Simulation summary

[r2SCAN+rVV10] tetragonal SrFeC (P4/nmm, #129): Fe–C nearest-neighbor distance = 1.95 Å, Sr–C nearest-neighbor distance = 3.02 Å
[r2SCAN] B2 YbTl: Yb–Tl nearest-neighbor distance = 3.29 Å
[r2SCAN] monoclinic Ba2Cu3VS6 (C2/c, #15): V–S nearest-neighbor distance = 2.16 Å, Cu–S nearest-neighbor distance = 2.24 Å, Ba–S nearest-neighbor distance = 3.15 Å
[r2SCAN] Ti5O2 (C2/c): Ti–O nearest-neighbor distance = 2.06 Å
[r2SCAN+rVV10] monoclinic KSn2Br6 (C2/m, #12): Sn–Br nearest-neighbor distance = 2.62 Å, K–Br nearest-neighbor distance = 3.25 Å
[r2SCAN] monoclinic MnV5O12 (C2, #5): V–O nearest-neighbor distance = 1.65 Å, Mn–O nearest-neighbor distance = 2.03 Å
[r2SCAN] Bi4FeS7 (C2/m): Fe–S nearest-neighbor distance = 2.39 Å, Bi–S nearest-neighbor distance = 2.61 Å
[r2SCAN] tetragonal Rh2WO6 (P4_2/mnm, #136): W–O nearest-neighbor distance = 1.91 Å, Rh–O nearest-neighbor distance = 1.99 Å